Calculated properties

formula, symmetry, case, method, remark, result
Ba2ZrTiO6, P4mm, "Cl_O (next to 2 Zr), site fraction 1/24", DFT-r2SCAN, doubtful: it includes the strain energy of another functional's geometry, substitution energy 5.0 eV
aluminum nitride, -, "V_N (q = 0) in a sheet, 32-atom supercell", DFT-r2SCAN, -, VBM depth below vacuum 3.0 eV
Mo3WSe2Te6, -, sheet, MACE-MPA-0 (machine-learned potential), -, alloy formation energy referenced to the corresponding W2SeTe3 and Mo2SeTe3 sheets 5.122 meV per atom
KBr, Pm-3m, "Te substituting for Br, 1 in 16", PBEsol+D3(BJ), doubtful: it includes the strain energy of another functional's geometry, substitution energy 3.7 eV
HfZrS4, C2/m, "Bi substituting for Hf, 1 in 6", PBE+D3(BJ), -, substitution energy 4.9 eV
ZrTiNb2N4, C2/m, -, DFT-PBE, -, unit-cell parameter a 10.40 Å; lattice parameter b 3.127 Å; unit-cell edge length c 5.419 Å; ρ_calc 7.273 g/cc; mean nearest-neighbour (NN) spacing 2.170 Å; angle β between the conventional lattice vectors a and c 99.20 deg
Mo2S3Se, Pm, -, rev-vdW-DF2, -, directionally averaged hole effective mass (harmonic mean) 0.815 m₀
HfTi3N4, C2/m, "(010) surface plane, film thickness 4.6 Å", DFT-PBE, -, mean nearest-neighbour (NN) spacing 2.058 Å; slab thickness d between the centres of the outermost atoms 3.039 Å; closest atom–atom distance 2.021 Å
Fe3CoNi2, C2/m, "(010) surface plane, film thickness 3.6 Å", DFT-r2SCAN, doubtful: it includes the strain energy of another functional's geometry, specific surface energy 2.5 J/m2
FeB-type hafnium monosilicide, Pnma, "(100) surface plane, film thickness 13.7 Å", DFT-r2SCAN, -, mean density of states in a window of roughly ±0.2 eV centred on E_F 0.437 states/eV per atom
Tl2Ga2SSe3, P3m1, "P_Se (site 2 of 3), with 8.33% phosphorus", r2SCAN+D3(BJ), "doubtful: the moment doesn't fit the electron count, so bands are partly filled on this k-mesh", M_tot per cell 0.556 μ_B; highest spin magnetic moment among all atomic sites 0.052 μ_B
tetragonal rutile vanadium dioxide, -, "(001) surface plane, film thickness 4.2 Å", PET-OMat-S (machine-learned potential), -, specific surface energy 1.7 J/m2
orthorhombic iron(II) disulfide, -, -, DFT-HSE06, -, calculated largest spacing between adjacent energy levels near the Fermi level 2.303 eV; calculated energy gap between occupied and unoccupied states 2.303 eV
NbMoN2, P-6m2, "(11-20) surface plane, film thickness 4.4 Å", PET-OMat-S (machine-learned potential), -, specific surface energy 1.6 J/m2
SnSi4C2Ge3, Cm, "Sb substituting for Ge (site 3 of 3), 1 in 9", DFT (LDA), -, mean density of states in a window of roughly ±0.4 eV centred on E_F 0.098 states/eV per atom
B31 nickel monosilicide, -, "(001) surface plane, film thickness 14.0 Å", DFT-PBEsol, -, mean density of states in a window of roughly ±0.2 eV centred on E_F 0.407 states/eV per atom
CoNiCu, P3m1, "(11-20) surface plane, film thickness 4.9 Å", DFT-PBEsol, -, magnetization M 0.8 μB/atom
NbVO5, P1, "v_O (q = 0) (next to 1 Nb and 2 V), 28-atom supercell", AM05, -, M_tot per cell 2 μ_B; highest spin magnetic moment among all atomic sites 0.528 μ_B
SnSi5C6, P3m1, "V_Sn (q = 0), 48-atom supercell", DFT-PBEsol, "doubtful: the moment doesn't fit the electron count, so bands are partly filled on this k-mesh", M_tot per cell 1.125 μ_B; highest spin magnetic moment among all atomic sites 0.326 μ_B
Nb4FeSi, P4/mcc, -, MACE-MPA-0 (machine-learned potential), -, enthalpy of formation -0.3 eV per atom
Na4Mg4SbP3, Cm, -, DFT-r2SCAN, -, electron band mass 0.17 m₀
Hf8Zr4AlGa3, Fmm2, -, PET-OMat-S (machine-learned potential), -, atomic volume 21 Å³ per atom
Cd3SeTe2, Imm2, "(010) surface plane, film thickness 20.6 Å", DFT-PBEsol, -, VBM depth below vacuum 5.3 eV
NbWSi4, Cmmm, "(100) surface plane, film thickness 6.9 Å", vdW-DF-cx, -, mean density of states in a window of roughly ±0.2 eV centred on E_F 0.808 states/eV per atom